In2CaSe4 (R-3m, No. 166) / r2SCAN+rVV10 / shear modulus μ: 13 GPa / Young's modulus: 34 GPa
MnGaSi (I4/mmm) / r²SCAN / shear modulus μ: 89 GPa / Young's modulus: 223 GPa